We ran rev-vdW-DF2 on Y2Si3Ge (C2221) (remark: doubtful: it includes the strain energy of another functional's geometry) and found that its energy of formation is -0.55 eV/atom.
When Ca3SeC3 (P-6m2) (uniaxially strained by -1.5% along [0001]) is calculated with B3LYP, the calculated band gap is 2.46 eV.
When Ni2AuCu (C2/m) is calculated with mBEEF, the spin polarisation near the Fermi level is -59.93 % and the largest spin moment on one atom is 0.667 μB.
When SrH2PbO2Cl2 (Cm) is calculated with PBEsol+D3(BJ), the energy of formation is -1.94 eV/atom.
We ran HISS on BaCaS2 (P63/mmc) and found that its volume is 27.3 Å³/atom.
We ran DFT-LDA on CdHg3Te4 (R3m) (under 1.5 GPa pressure) and found that its calculated band gap is 0.00 eV.
When Y2Ni2Te (P-6m2) (ε_biax = +1% in the (0001) plane) is calculated with revTPSS, the density of states within about 0.2 eV of the Fermi level is 1.187 states/eV per atom.
We ran DFT (r2SCAN) on Ge3Se2Te (P21/m) and found that its volume is 25.2 Å³/atom.
We ran DFT (PBEsol) on HfCoNiSi3 (R3m) (ε_biax = -0.5% in the (0001) plane) (remark: without LO-TO splitting) and found that its top optical phonon is 353 cm-1.
When SrCaPd2Ga2 (P-3m1) is calculated with DFT (r2SCAN), the energy of formation is -0.71 eV/atom.
When 2H-WS2 (P63/mmc) (+1% uniaxial strain along [11-20]) is calculated with r2SCAN+D3(BJ), the energy relative to the unstrained cell is 1.277 meV/atom and the uniaxial stress, positive in tension is 2.335 GPa.
When Cs2CaCl4 (I4/mmm) is calculated with DFT (PBEsol), the mean electronic relative permittivity is 2.658, the long-wavelength refractive index (mean over directions) is 1.630 and the birefringence (extraordinary less ordinary index) is 0.003.
When MgHgSeTe (P3m1) is calculated with DFT (r2SCAN), the density is 5.740 g/cm³, the mean distance to the nearest neighbour is 2.691 Å, the lattice constant a is 4.459 Å, the lattice constant c is 14.50 Å and the mean distance from the Mg site to its 4 nearest neighbours is 2.702 Å.
We ran LDA (VWN) on BaSnTe (P-6m2) and found that its density of states within about 0.2 eV of the Fermi level is 0.624 states/eV per atom, its mean Fermi velocity is 5.051 10⁵ m/s, its Drude plasma energy (mean over directions) is 3.852 eV, its Drude plasma energy (in the basal plane) is 3.796 eV, its Drude plasma energy (along c) is 3.962 eV and its resistivity times mean free path, ρλ (mean over directions) is 20.13 10⁻¹⁶ Ω m².
We ran r2SCAN50 on In3GaP3As (Pm) (ε_biax = -2.25% in the (001) plane) and found that its calculated band gap is 3.56 eV.
We ran DFT (r2SCAN) on ZrW2N3 (R32) (same cell size and shape as TiW2N3) and found that its mean distance to the nearest neighbour is 2.147 Å and its mean distance from the Zr site to its 6 nearest neighbours is 2.199 Å.